Task: estimate the DFT-HSE06 result for an oxygen divacancy ($\mathrm{V_{O}}$–$\mathrm{V_{O}}$) in quartz-type GeO$_2$.
Answer: total magnetisation (charge state 0) 0 μB and total magnetisation (charge state -1) 1 μB

Q: What does DFT-HSE06 give for the Sr–Cl complex ($\mathrm{Sr_{Zr}}$–$\mathrm{Cl_{O}}$) in m-ZrO$_2$?
A: The total magnetisation (charge state +4) is 1 μB, the total magnetisation (charge state +3) is 0 μB, the total magnetisation (charge state -1) is 0 μB and the total magnetisation (charge state -2) is 1 μB.

Task: estimate the DFT-HSE06 result for the O–H complex ($\mathrm{O_{i}}$–$\mathrm{H_{i}}$) in monoclinic HfO$_2$ in P2$_1$/c.
Answer: total magnetisation (charge state +3) 0 μB, total magnetisation (charge state +1) 0 μB, total magnetisation (charge state -1) 0 μB and total magnetisation (charge state -3) 0 μB

Q: What does DFT-HSE06 give for the vacancy–C complex ($\mathrm{V_{N}}$–$\mathrm{C_{N}}$) in h-BN in P6$_3$/mmc (remark: C_N–v_N(0) is lower with its parts further apart)?
A: The total magnetisation (charge state 0) is 0 μB.